compound, system, functional, remark, bond distance R(I–Hf) [Å], height above the topmost non-hydrogen atom of the adsorbate-free surface [Å]
OH-terminated anatase TiO2(001) (4.7 terminal OH nm⁻²), "I atom (bonded to Hf) of intact adsorbed HfI4, coverage 0.78 per nm²", r2SCAN+rVV10, the real surface's full reconstruction is left out, 2.75, 3.7